DFT results

| Compound | Space group | Case | Method | Calculated smallest direct gap [eV] |
|---|---|---|---|---|
| Fr2NbSeBr5 | No. 107 | - | revM06 | 4.212 |
| Be2Mg2Se3Te | No. 160 | uniaxial strain ε = -2% along [1-100] | LDA | 0.873 |
| Mg2CdHgTe4 | No. 156 | - | TASK | 1.329 |
| LuIn2GaN4 | No. 156 | - | TPSSh | 1.247 |